{"formula": "Ca2Al3Si", "sg": "R-3m, No. 166", "xc": "DFT-r2SCAN", "V/N [Å3/atom]": 20.2}